| compound | space group | method | remark | energy relative to the composition-weighted average of Sr2OsH6 and Ca2OsH6 in their Fm-3m forms [meV per atom] |
|---|---|---|---|---|
| OsCaSrH6 | F-43m | HSE06 | doubtful: it includes the strain energy of another functional's geometry | 11.77 |